{"compound": "Ba2NbIrO6 (barium niobium iridium oxide)", "space_group": "Fm-3m, No. 225", "method": "PBEsol", "lowest zone-center optical phonon frequency (negative if imaginary) [cm^-1]": 118.4, "extraordinary minus ordinary refractive index": 0.000}
{"compound": "Pt3Co5Pd2 intermetallic", "space_group": "P3m1, No. 156", "method": "PET-OMat-S (machine-learned potential)", "lowest zone-center optical phonon frequency (negative if imaginary) [cm^-1]": 29.51}
{"compound": "CoNi2Zn intermetallic", "space_group": "P4/mmm, No. 123", "method": "PBEsol", "lowest zone-center optical phonon frequency (negative if imaginary) [cm^-1]": 168.4}
{"compound": "ZrCr3Al2C2 (zirconium chromium aluminum carbide)", "space_group": "P3m1, No. 156", "method": "HSE06", "lowest zone-center optical phonon frequency (negative if imaginary) [cm^-1]": 101.8}
{"compound": "AgFeIr2 intermetallic", "space_group": "Fm-3m, No. 225", "method": "SOGGA", "lowest zone-center optical phonon frequency (negative if imaginary) [cm^-1]": 125.3}
{"compound": "H4CoNBr3", "space_group": "P6_3, No. 173", "method": "PET-OMat-S (machine-learned potential)", "lowest zone-center optical phonon frequency (negative if imaginary) [cm^-1]": 12.56}
{"compound": "C18H12Br4", "space_group": "P-1, No. 2", "system": "under 4 GPa", "method": "rVV10", "lowest zone-center optical phonon frequency (negative if imaginary) [cm^-1]": 48.11}
{"compound": "Ba3Mg3In2Ga intermetallic", "space_group": "P-62m, No. 189", "method": "PBEsol", "lowest zone-center optical phonon frequency (negative if imaginary) [cm^-1]": 55.18}
{"compound": "Rb3CrH6 (rubidium chromium hydride)", "space_group": "Fm-3m, No. 225", "method": "r2SCAN", "lowest zone-center optical phonon frequency (negative if imaginary) [cm^-1]": 70.52}
{"compound": "monteponite (CdO)", "system": "+2.25% uniaxial strain parallel to [001]", "method": "PBEsol", "lowest zone-center optical phonon frequency (negative if imaginary) [cm^-1]": 195.1}
{"compound": "SrIn2S4 (strontium indium sulfide)", "space_group": "I422, No. 97", "method": "PET-MAD-S 1.6 (machine-learned potential)", "lowest zone-center optical phonon frequency (negative if imaginary) [cm^-1]": 55.43}
{"compound": "Ni5Ag4 intermetallic", "space_group": "I4/m, No. 87", "method": "SevenNet-l3i5 (machine-learned potential)", "lowest zone-center optical phonon frequency (negative if imaginary) [cm^-1]": -27.27}
{"compound": "LiIBr2", "space_group": "R-3m, No. 166", "method": "PBEsol", "lowest zone-center optical phonon frequency (negative if imaginary) [cm^-1]": 49.97}
{"compound": "Pd4Mn5 intermetallic", "space_group": "Immm, No. 71", "method": "MACE-MPA-0 (machine-learned potential)", "remark": "not the ground state", "lowest zone-center optical phonon frequency (negative if imaginary) [cm^-1]": 50.52}
{"compound": "C18H14O2Se2", "space_group": "P-1, No. 2", "system": "under 1 GPa", "method": "rVV10", "lowest zone-center optical phonon frequency (negative if imaginary) [cm^-1]": 49.75}
{"compound": "HfNbSi2C4", "space_group": "P3m1, No. 156", "method": "PET-OMat-S (machine-learned potential)", "lowest zone-center optical phonon frequency (negative if imaginary) [cm^-1]": 48.69}
{"compound": "TiCo4Cu intermetallic", "space_group": "F-43m, No. 216", "method": "PBEsol", "lowest zone-center optical phonon frequency (negative if imaginary) [cm^-1]": 121.2}
{"compound": "Zr4TiC2Se", "space_group": "P-6m2", "method": "MACE-MPA-0 (machine-learned potential)", "lowest zone-center optical phonon frequency (negative if imaginary) [cm^-1]": 57.23}
{"compound": "W2RuNi2Si4 (tungsten ruthenium nickel silicide)", "space_group": "P3m1, No. 156", "method": "PBEsol", "lowest zone-center optical phonon frequency (negative if imaginary) [cm^-1]": 79.06}
{"compound": "KBiSTe", "space_group": "R3m", "method": "SevenNet-0 (machine-learned potential)", "lowest zone-center optical phonon frequency (negative if imaginary) [cm^-1]": 43.18}
{"compound": "K2MgGeS4", "space_group": "I-42m, No. 121", "method": "PET-MAD-S 1.6 (machine-learned potential)", "lowest zone-center optical phonon frequency (negative if imaginary) [cm^-1]": 84.25}
{"compound": "Na3Nb2S11", "space_group": "C2/c", "method": "PBEsol", "lowest zone-center optical phonon frequency (negative if imaginary) [cm^-1]": 14.23}
{"compound": "InAlS3", "space_group": "R3c", "system": "+1% biaxial strain in the (0001) plane", "method": "PBEsol", "lowest zone-center optical phonon frequency (negative if imaginary) [cm^-1]": 84.39, "mean electronic dielectric constant ε∞": 8.378, "n_avg (long-wavelength limit, mean over directions)": 2.894}
{"compound": "Cr3NbTi2N6", "space_group": "P3m1", "method": "PET-OMat-S (machine-learned potential)", "lowest zone-center optical phonon frequency (negative if imaginary) [cm^-1]": 89.91}